First-principles data

| Crystal | Case | Functional | Remark | Dopant or impurity segregation energy, bulk Cu substitutional site as zero (negative if trapped) [eV] |
|---|---|---|---|---|
| Ni-doped Σ11 (332)[1-10] symmetric tilt grain boundary in fcc Cu | substituting for Cu 3.3 Å from the boundary plane, one solute atom per 1.20 nm² | r2SCAN | this method missed its lab check | 0.02 |